First-principles data

At the rev-vdW-DF2 level, CO(ads) on I-precovered Ru(0001) with an I areal density of 4.9 × 10^14 cm⁻² (periodic surface cell of 1.02 square nanometres) shows a shortest bond from adsorbate C to surface Ru of 1.88 Å and a C-O bond length within the adsorbate of 1.16 Å.
According to r2SCAN+rVV10, clean RuAl(110) with adsorbed CF (molecular adsorption, coverage 1.00 nm⁻²) (remark: at best metastable, as a reacted form is lower in r2SCAN+rVV10) has a shortest bond from adsorbate C to surface Ru of 1.92 Å and a largest change in C-F bond length on adsorption of 0.052 Å.
At the rev-vdW-DF2 level, CH2C(CH2)C(CH2)CH2 adsorbed on CsCl-type RuSi(110) with Ru/Si termination shows a shortest bond from adsorbate C to surface Ru of 2.28 Å and a longest C-C bond length within the adsorbate of 1.47 Å.
According to rev-vdW-DF2, 1,3-dimethylimidazol-2-ylidene adsorbed on bare RuO2(110) (molecular adsorption, coverage 0.85 nm⁻²) has a shortest bond from adsorbate C to surface Ru of 2.08 Å.